Computed values

* yttrium orthoscandate (P2/m), biaxial ε∥ = +1%, (001) plane: DFT (LDA) hole mass (harmonic mean over directions) 0.874 m_e
* h-BN (P63/mmc), -2% biaxial strain in the (0001) plane: DFT (r2SCAN) (remark: doubtful) hole mass (harmonic mean over directions) 1.216 m_e
* monoclinic disodium carbonate, biaxial ε∥ = +2%, (010) plane: DFT (r2SCAN) (remark: doubtful) hole mass (harmonic mean over directions) 2.928 m_e
* ditantalum pentoxide (I4/mmm), P = 1.5 GPa: DFT (LDA) (remark: doubtful) hole mass (harmonic mean over directions) 1.523 m_e
* rhombohedral potassium metaniobate (R3m), biaxial ε∥ = +2%, (0001) plane: SCAN (remark: doubtful) hole mass (harmonic mean over directions) 1.675 m_e
* TaAlK4Cl12 (R-3m), biaxial ε∥ = +0.8%, (10-10) plane: AM05 hole mass (harmonic mean over directions) 2.091 m_e
* BiLiI4 (Imma), +1% equibiaxial strain in (001), other strain components zero: DFT (PBE) (remark: doubtful) hole mass (harmonic mean over directions) 1.765 m_e
* Zn3CdMgSe5 (R3m), with the lattice vectors of MgCdZn3S5: RPBE hole mass (harmonic mean over directions) 0.445 m_e
* Sn4S2TeSe (Pm), biaxial ε∥ = +2.4%, (001) plane: rVV10 hole mass (harmonic mean over directions) 1.005 m_e, energy relative to the unstrained cell 6.170 meV/atom, mean in-plane stress, positive in tension 1.313 GPa
* MgZnSiO4 (I212121): DFT (PBE) (remark: doubtful) hole mass (harmonic mean over directions) 3.284 m_e
* CdCaAsBr (Pmm2), P = 1 GPa: DFT (LDA) (remark: doubtful) hole mass (harmonic mean over directions) 1.810 m_e
* sodium thiochromite (C2/m): DFT (r2SCAN) hole mass (harmonic mean over directions) 0.733 m_e, largest spin moment on one atom 2.963 μB [experimental value: NaCrS2 (R-3m): ordered moment = 2.48 μB (for Cr, powder neutron diffraction)]
* HfGe2SiO8 (P3): DFT (PBEsol) hole mass (harmonic mean over directions) 2.574 m_e
* GaInCu2O4 (P-3m1): DFT (PBEsol) (remark: doubtful) hole mass (harmonic mean over directions) 2.923 m_e, elastic constant C13 111.0 GPa
* Mg2Cl3Br (P3m1): PBE+D3(BJ) hole mass (harmonic mean over directions) 0.871 m_e, shear modulus (Hill average) 12.20 GPa, Young's modulus (Hill average) 30.70 GPa, elastic constant C11 69.21 GPa, elastic constant C12 18.25 GPa
* MgZnSn2O6 (R3): DFT (PBEsol) hole mass (harmonic mean over directions) 2.005 m_e